When MgBiSbF12 [P1, triclinic] (+3% (001) biaxial strain) is calculated with HSE06+D3(BJ) (remark: without LO-TO splitting), the top zone-centre optical mode is 705 cm-1. When CoNi3Ag2 [P2/m, monoclinic] is calculated with r2SCAN, the volume per atom is 12.9 Å^3/atom. When SrPb2SnO [P4/mmm, tetragonal] is calculated with MACE-MPA-0 (machine-learned potential) (remark: doubtful: the cell and its end members may not have kept one structure), the ΔE_mix vs. Pm-3m Sr3SnO and Pm-3m Pb3SnO is -80.99 meV/atom. We ran rVV10 on AlBiSe [P21/m, monoclinic] (+2.4% strain applied along the [010] axis) and found that its volume per atom is 30.9 Å^3/atom. We ran HSE06+BSE on CaSiGeO5 [C2/c] and found that its real part of the complex refractive index at 589 nm with excitonic effects is 1.879. When WAl [P4/mmm, tetragonal] is calculated with HSE06 (remark: without LO-TO splitting), the top zone-centre optical mode is 343 cm-1. We ran HSE06 on WSnS2Se2 [P-3m1, trigonal] (lattice parameters set to VSnS2Se2 values) and found that its calculated band gap is 0.00 eV. We ran MACE-MPA-0 (machine-learned potential) on ordered RhAsTe0.75S0.25 [Cm, monoclinic] and found that its polycrystalline shear modulus in the Voigt-Reuss-Hill approximation is 56.12 GPa, its polycrystalline Young's modulus (Hill) is 145.0 GPa, its ν (Hill average) is 0.291, its polycrystalline longitudinal sound velocity is 4.959 km s⁻¹, its polycrystalline transverse sound velocity is 2.690 km s⁻¹ and its elastic-constant Debye temperature TD is 328.7 K. When Sr2TiPbO6 [C2/m] is calculated with PBEsol, the formation energy from the elements is -2.49 eV atom⁻¹. When TiW [P4/nmm, tetragonal] is calculated with rSCAN, the volume per atom is 16.2 Å^3/atom. When CsKZnSiTe4 [I222] is calculated with LDA, the electron band mass is 0.32 m_0. We ran r2SCAN on YAgSSe [Cmm2, orthorhombic] (remark: without LO-TO splitting) and found that its top zone-centre optical mode is 296 cm-1. We ran r2SCAN on TaSi [P-6m2, hexagonal] and found that its ρ_calc is 10.93 g/cm³, its nearest-neighbor distance averaged over all atoms is 2.650 Å, its lattice constant a is 3.038 Å, its c-axis length is 3.973 Å and its average distance from the Si site to its 12 nearest neighbors is 2.844 Å. We ran r2SCAN on Sc7InO12 [Pm, monoclinic] and found that its formation energy from the elements is -3.45 eV atom⁻¹. We ran MS-B86bl on Be3Cd5S8 [R3m, rhombohedral] (remark: doubtful: it includes the strain energy of another functional's geometry) and found that its formation energy from the elements is -0.61 eV atom⁻¹. When Cd2HgS3 [P-4m2, tetragonal] is calculated with r2SCAN, the volume per atom is 25.6 Å^3/atom. When CaMgPH [R-3m, rhombohedral] (biaxially strained by +2% in the (11-20) plane, cell otherwise fixed) is calculated with PBEsol, the lowest optical phonon frequency at Γ (imaginary shown as negative) is 115.5 cm-1. When Ba2AlNbO6 [P4/mmm, tetragonal] is calculated with HSE06, the formation energy from the elements is -3.04 eV atom⁻¹. We ran vdW-DF2 on LaAlCO [P63mc, hexagonal] (remark: doubtful) and found that its orientationally averaged effective hole mass (harmonic average) is 1.553 m_0. When V4ZnAlC2 [P-6m2, hexagonal] is calculated with HSE06 (remark: doubtful: it includes the strain energy of another functional's geometry), the formation energy from the elements is -0.55 eV atom⁻¹. When ordered Zr0.75Ti1.25N [Imm2, orthorhombic] is calculated with SG4, the formation energy from the elements is -1.36 eV atom⁻¹. When YAgCuIn [F-43m, cubic] is calculated with r2SCAN, the ρ_calc is 7.967 g/cm³, the nearest-neighbor distance averaged over all atoms is 2.939 Å, the lattice constant a is 6.788 Å and the average distance from the Y site to its 8 nearest neighbors is 2.939 Å. We ran PBEsol on Sr2CuSi [R3m, rhombohedral] and found that its D(E) averaged from about 0.2 eV below to about 0.2 eV above EF is 0.812 states/eV per atom, its polycrystalline shear modulus in the Voigt-Reuss-Hill approximation is 12.15 GPa, its polycrystalline Young's modulus (Hill) is 31.28 GPa, its elastic stiffness coefficient c11 is 64.38 GPa, its elastic stiffness coefficient c12 is 10.37 GPa and its elastic stiffness coefficient c13 is 8.92 GPa. When W3Ti [Fm-3m, cubic] (lattice parameters set to W3Mo values) is calculated with PBEsol, the calculated band gap is 0.00 eV. We ran PBEsol on Ga4Al2BAs7 [R3m, rhombohedral] and found that its formation energy from the elements is -0.21 eV atom⁻¹. We ran rVV10 on CdGa2SiO6 [P-3m1] (remark: without LO-TO splitting) and found that its top zone-centre optical mode is 780 cm-1. When YV2Ge2 [I4/mmm] is calculated with PBEsol (remark: without LO-TO splitting), the top zone-centre optical mode is 301 cm-1. We ran PET-OMat-S+D3(BJ) (machine-learned potential) on ordered In0.25Ga0.75Te0.25Se0.75 [Cm, monoclinic] and found that its bulk modulus B0 is 28 GPa. We ran HSE06 on ordered Ge0.25Si0.75 [P2/m, monoclinic] (-0.5% (010) biaxial strain) and found that its calculated minimum direct band gap is 0.824 eV, its strain energy is 0.704 meV/atom and its average in-plane normal stress (+ tensile, − compressive) is -1.095 GPa. We ran PBEsol on Nb2W2CN3 [Pmm2] and found that its D(E) averaged from about 0.2 eV below to about 0.2 eV above EF is 0.292 states/eV per atom, its polycrystalline shear modulus in the Voigt-Reuss-Hill approximation is 218.9 GPa, its polycrystalline Young's modulus (Hill) is 546.6 GPa, its ν (Hill average) is 0.249, its polycrystalline longitudinal sound velocity is 7.370 km s⁻¹ and its polycrystalline transverse sound velocity is 4.262 km s⁻¹. When AgCdPO4 [I-4, tetragonal] is calculated with r2SCAN0, the calculated minimum direct band gap is 4.606 eV. We ran HSE06 on CoPt2Ni [P2/m, monoclinic] (+2.4% (001) biaxial strain) and found that its volume per atom is 14.2 Å^3/atom.